Computed values

| compound | space group | case | theory | remark | result |
|---|---|---|---|---|---|
| orthorhombic MgCd$_2$BeS$_4$(332) slab | C222$_1$ | - | r²SCAN | - | surface energy 0.46 J/m² |
| monoclinic Sr$_5$Ag$_2$Bi$_5$ | C2/m | - | r2SCAN+rVV10 | - | volume 32.8 Å³ per atom |
| La3RuPt2In3 | P-62m | - | r²SCAN | - | bulk modulus 91 GPa |
| monoclinic BiInO$_2$F$_2$ | P2/c | - | r2SCAN+rVV10 | - | volume 14.0 Å³ per atom |
| triclinic GdZr$_7$O$_{15}$F | P1 | - | r²SCAN | - | formation energy -3.75 eV per atom |
| monoclinic Tm$_2$OS$_2$ | P2$_1$/c | - | G0W0 from r2SCAN | 4f levels left out | theoretical band gap by G0W0 4.24 eV |
| tetragonal Cs$_{16}$Ag$_7$In$_8$BrCl$_{48}$ | I4/mmm | - | HSEsol | - | formation energy -1.53 eV per atom |
| scheelite-type LuLF(123) slab | - | - | r²SCAN | - | surface energy 0.70 J/m² |
| triclinic TlRe$_8$Te$_8$Se$_8$Cl$_{31}$ | P1 | - | HSE06+D3 | - | theoretical band gap 2.02 eV |
| NiIrPt3Cu9Ga2 | Pm | - | r2SCAN+rVV10 | - | shear modulus 63 GPa; Young's modulus 170 GPa |
| rhombohedral Nb$_2$Be$_{17}$ | R$\bar{3}$m | temperature: 1500, phases: crystal | r²SCAN | - | volume of the crystal at 1500 K, by ab initio dynamics 9.46 Å³ per atom |
| tetragonal MnFeAs | P4/nmm | (001) surface, slab: large | RPBE | - | adsorption energy of H by RPBE 0.38 eV; adsorption energy of CO by RPBE -0.92 eV; adsorption energy of H less that of CO by RPBE 1.30 eV |
| hexagonal molybdenum diboride (MoB$_2$) | P6$_3$/mmc | (20$\bar{2}$1)-oriented surface | r²SCAN | - | work function 4.38 eV |
| monoclinic K$_{16}$Mo$_7$O$_{29}$ | Pm | - | r²SCAN | - | formation energy -2.19 eV per atom |
| rhombohedral Zn$_{11}$VO$_{12}$ | R3 | - | r²SCAN | - | formation energy -1.65 eV per atom |
| tetragonal titanium(IV) oxysulfate (TiO(SO$_4$)) | P4/n | - | r2SCAN+U | - | bulk modulus 63 GPa |
| rhombohedral Be$_4$Si$_3$BC$_3$N(0001) slab | R3m | - | r²SCAN | - | surface energy 1.42 J/m² |
| cubic rubidium copper trifluoride (RbCuF$_3$) | Pm$\bar{3}$m | - | r²SCAN | - | volume 13.5 Å³ per atom |
| tetragonal Y$_5$SiTe$_4$ | I4/m | - | r2SCAN+rVV10 | - | shear modulus 36 GPa; Young's modulus 92 GPa |
| LaCoSn2 | Cmcm | (110) surface | r²SCAN | - | work function 3.33 eV |
| tetragonal CaBeSi$_2$S$_6$ | P4/nbm | - | r2SCAN+rVV10 | - | density 2.34 g/cm³; energy above competing phases 29 meV/atom; cohesive energy 4.60 eV/atom |
| rhombohedral lithium bismuthate (LiBiO$_3$) | R$\bar{3}$ | - | r²SCAN | - | volume 12.4 Å³ per atom |
| orthorhombic ordered Mg$_{0.2}$Zn$_{0.8}$Se | Imm2 | - | r²SCAN | - | bulk modulus 63 GPa |
| triclinic CdIn$_{10}$SnTe$_{12}$Se$_6$ | P1 | - | r2SCAN+rVV10 | - | shear modulus 12 GPa; Young's modulus 31 GPa |